Calculated properties

Ti12CuSn3 (Pmmm) by r2SCAN meta-GGA => Ti 3d PDOS at EF (states/eV/Ti atom) 1.12, Cu 3d PDOS at EF (states/eV/Cu atom) 0.10, Sn 5s PDOS at EF (states/eV/Sn atom) 0.018, Sn 5p PDOS at EF (states/eV/Sn atom) 0.20
orthorhombic TiTaW₁₄ (Cmmm) by r2SCAN meta-GGA => absorption cross section per unit volume of a small sphere in water from 400 to 700 nm 11 μm²/μm³, absorption cross section per unit volume of a small sphere in water from 700 to 1350 nm 4.2 μm²/μm³